Calculated properties

[HSE] monoclinic HfO₂, Sn dopant on a Hf site paired with a Cu interstitial, q = +2, S = 1/2, approximately C1 symmetry: integrated spin density summed over all Cu sites = 0.65 electrons, integrated spin density summed over all Hf sites = -0.01 electrons, integrated spin density summed over all O sites = 0.36 electrons, integrated spin density summed over all Sn sites = 0.00 electrons